DFT results

When vacancy-mediated Zn diffusion in hafnium nitride (HfN) in Fm-3m, cubic (substitutional on the N site, paired with V_N) is calculated with RPBE on r2SCAN geometries (remark: the same calculation in r2SCAN missed its lab check), the Ea for diffusion at constant cv is 3.04 eV.
We ran r2SCAN-D4//ωB97X-D3(BJ) on the gas-phase dissociative ionization e⁻ + BMe → B⁺ + CH3 + 2 e⁻ (remark: not checked against measurements) and found that its thermodynamic threshold (T = 0 K) is 12.49 eV.
When the gas-phase reaction AlH(CH3)Cl → Al(CH2)Cl + H2 is calculated with ωB97M-V//PBE0-D3(BJ) in PySCF (remark: this method missed its lab check on main-group barriers), the activation enthalpy ΔH‡ at 298 K, one step is 316.2 kJ mol⁻¹.
When the H_{i} defect in ceria (CeO2) (using elemental reference phases for the atomic chemical potentials) is calculated with rev-vdW-DF2 with HSE06 band edges (remark: not checked against measurements), the ΔHf (EF = E_VBM + Eg/2) is 0.05 eV and the preferred defect charge q with the electron chemical potential at mid-gap is 1 e.
When gaseous CH3C(CH2)CH3 is calculated with PBE0-D3(BJ), the total dipole moment is 0.59 D, the HOMO energy (E_HOMO) is -7.04 eV, the calculated ε_LUMO − ε_HOMO is 6.89 eV, the zero-point vibrational energy is 283.3 kJ mol⁻¹ and the standard molar entropy S°_m(298 K) is 290 J/(mol K).
We ran RPBE//rev-vdW-DF2 on Si-precovered Ru(0001) (15.7 Si per nm²) with adsorbed RuO (supercell area of 1.02 nm²) (remark: the same calculation in rev-vdW-DF2 missed its lab check on clean surfaces; the layer is metastable) and found that its formation energy (reference species: Ru(s), H2O(g), H2(g)) is 0.05 eV and its ΔΔE_ads vs. clean surface (positive = weaker binding) is -1.15 eV.
We ran transition-state theory on ωB97M-V//PBE0-D3(BJ) on the gas-phase reaction BiH2Et → BiH + C2H6 (remark: not checked against measurements; a structure keeps a stray imaginary mode; the products need a change of spin) and found that its log10 of the high-pressure-limit rate constant in s⁻¹ at 200 °C is -3.0, its log10 of the high-pressure-limit rate constant in s⁻¹ at 300 °C is -0.1 and its log10 of the high-pressure-limit rate constant in s⁻¹ at 400 °C is 1.9.
We ran HSE06 on r2SCAN geometries on an O atom (bonded to 2 In, 1 Ga and 1 Zn; 3.90 Å from the defect) at an O vacancy holding one H (charge -1; as H on metal; the missing O was bonded to 1 In, 1 Ga and 1 Zn; nearest metals Zn at 1.5 Å, Ga at 1.9 Å, In at 2.2 Å, Zn at 2.7 Å and In at 3.1 Å) in low-density amorphous InGaZnO4 (5.24 g/cm³) (remark: such values missed their lab check; a learned potential made the glass; metals trap two of the electrons, and in HSE06 such forms are almost never as stable as charge +1) and found that its ¹⁷O QCC (C_Q) is 1.93 MHz.
We ran PBE0-D3(BJ)/SMD//B3LYP-D4 on aqueous-phase Si–O bond scission in the SiO2 cluster model Si(OSiH3)(OH)2-OSiH3 by CH3COOH (3 extra explicit H2O, [etchant] = 1 M, associative pathway) (remark: this method missed its lab check) and found that its Gibbs free energy of the reactant complex relative to the separated reactants at 25 °C is 13.8 kJ mol⁻¹, its Gibbs free energy change at 25 °C from the separated reactants to transition state 1 (Si-O bond-forming step) is 72.7 kJ mol⁻¹, its G(first intermediate, adduct) − G(separated reactants) at 25 °C is 69.0 kJ mol⁻¹, its relative free energy at 25 °C of the adduct formed as the second intermediate, with the sum of the isolated reactants set to zero is 72.8 kJ mol⁻¹, its Gibbs free energy change from the isolated reactants to transition state 3 (silicon–oxygen bond scission) at 25 °C is 81.5 kJ mol⁻¹ and its Gibbs free energy of the product complex relative to the separated reactants at 25 °C is 46.5 kJ mol⁻¹.
We ran r2SCAN+rVV10 on a Si atom (in C3H11HfO3Si; bonded to O and 3 C) of the adsorbed product of the step Hf-O-H* + SiMe3(NMe2) → Hf-O-SiMe3* + HNMe2 (earlier: HfCl4 binds at O-H and loses Cl as HCl, then H2O replaces the grafted group's Cl with OH, releasing HCl (three times)) on (101)-oriented α-cristobalite SiO2 with a single-silanol surface concentration of 4.9 × 10¹⁴ cm⁻² (surface coverage 0.61 nm⁻²) (remark: the product may have lower forms) and found that its d(Si–O) is 1.66 angstrom, its Si-C bond length (min) is 1.86 angstrom, its d_max(Si–C) is 1.87 angstrom and its Δz above the uppermost heavy atom of the adsorbate-free surface is 2.5 angstrom.
When SiMe3Cl adsorbed on Ge(100)-(2×1), with one OH and one H on each dimer, and every OH on the same side of the row (coverage 0.78 per nm², reacted: split into SiC3H9 (on O) and Cl (unbound), 1 Si-Cl bond opened) is calculated with RPBE-D3//r2SCAN+rVV10 (remark: not checked against measurements; other products may be lower), the reactive adsorption energy from the gas (negative if exothermic) is -0.66 eV.
When a t-ZrO2 (110) slab in vacuum (P42/nmc, 2 cation layers) (indexing cell: 3.6 × 3.6 × 5.2 Å, in-plane lattice: relaxed, reference area: as cut, surfaces: bare, symmetry: fixed) is calculated with r2SCAN+rVV10 (remark: not checked against measurements; the film left that phase as it relaxed, and what it became depends on the search), the average bond length of 4-fold coordinated surface O is 2.38 angstrom and the mean net Bader charge of surface O coordinated to 4 metal atoms is -1.38 e.
When the Ru_{Ba} defect in tetragonal perovskite barium titanate is calculated with HSE06 hybrid DFT (remark: the perfect host is probably unstable at 0 K), the d_min(Ru–O), q = -1 is 2.02 angstrom, the off-centre displacement of the Ru atom at charge -1 is 1.57 angstrom, the d_min(Ru–O), q = -2 is 2.08 angstrom and the off-centre displacement of the Ru atom at charge -2 is 1.72 angstrom.
When the ruthenium–lanthanum neutral-atom pair in isolation (lowest-energy electronic solution found, vs. two non-interacting atoms) is calculated with scalar-relativistic PBE0 (remark: not checked against measurements), the potential energy of interaction with the atoms 0.35 Å apart is 9106.1 eV, the potential energy of interaction with the atoms 0.4 Å apart is 6297.6 eV, the potential energy of interaction with the atoms 0.45 Å apart is 4538.5 eV, the potential energy of interaction with the atoms 0.5 Å apart is 3350.1 eV, the potential energy of interaction with the atoms 0.6 Å apart is 1879.6 eV and the potential energy of interaction with the atoms 0.7 Å apart is 1080.8 eV.
When the Li_{i} defect in rhombohedral germanium telluride is calculated with r2SCAN+rVV10, the lithium Bader net charge at a total defect charge of +1 is 0.87 e.
When YCBr in C2/m, monoclinic (r2SCAN cell and atomic positions, with c > a > b) is calculated with GGA-PBEsol (remark: without dispersion, so weakly bound layers or chains may lie too far apart), the average carrier speed at the Fermi level is 6.73 ×10⁵ m/s.